Sc2FeCuC [P4/mmm]; r2SCAN meta-GGA; net spin moment 0.00 Bohr magnetons per atom